Simulation summary

Formula; Symmetry; Case; Theory; Remark; Result
In5N2As3; Cm; -; r2SCAN; -; average DOS within approximately ±0.4 eV of the Fermi level 0.125 states/eV per atom
tantalum(IV) sulfide (TaS2); -; indium replacing tantalum (InTa) in a sheet, 14.3% In; PBE; doubtful: differences from other cells or methods may come from unequal k-meshes, smearings or other settings; work function Φ 5.30 eV